amorphous In-Ga-Zn oxide (In:Ga:Zn = 2:1:1), O atom (bonded to 2 In, 1 Ga and 1 Zn at 1.92 to 2.27 Å), defect-free, quenched sample 1 by HSE06 on r2SCAN geometries (remark: such values missed their lab check; a learned potential made the glass) => quadrupole coupling C_Q of ¹⁷O -2.88 MHz
one added water molecule (whole or as two hydroxyls) in amorphous In-Ga oxide (In:Ga = 2:1), at a site beside a void where it rests at charge 0 as two hydroxyls, with O bonded to Ga at 1.91 Å, In at 2.25 Å, and O bonded to In at 2.09 Å, In at 2.13 Å, Fermi level at the conduction band minimum, against water vapour by r²SCAN (remark: a learned potential made the glass; not checked against measurements, and a related check on crystals missed; without dispersion; one site in one model) => formation energy (charge 0) -1.33 eV